[SevenNet-0 (machine-learned potential)] CoCuAl₂ (P4/mmm, #123) (remark: doubtful: it relaxed to a cell whose proportions differ from the given one's by over 8%): elastic stiffness c44 = 59.28 GPa, Poisson's ratio (Voigt–Reuss–Hill average) = 0.388, polycrystalline longitudinal sound velocity = 5.855 km s⁻¹, aggregate shear-wave velocity VS = 2.509 km s⁻¹, Debye temperature from elastic constants = 363.6 K